First-principles data

Crystal  Symmetry  Theory  Mean atomic volume [Å3/atom]
NaV2Se2F  I4mm  r²SCAN  21.2